Simulation summary

Ni9Si2Sb in P4/mmm, tetragonal, Co incorporated on the Ni sublattice (site 2 of 4), doped with 11.1% cobalt by DFT-LDA => average DOS within approximately ±0.4 eV of the Fermi level 0.715 states/eV per atom
PtCo2FeN in P4/mmm, tetragonal, neutral Fe-on-Pt antisite defect, supercell of 30 atoms by optPBE-vdW => average DOS within approximately ±0.4 eV of the Fermi level 0.946 states/eV per atom, near-E_F spin polarization -53.89 %, total magnetization of the cell 38.11 μB, highest spin magnetic moment among all atomic sites 2.956 μB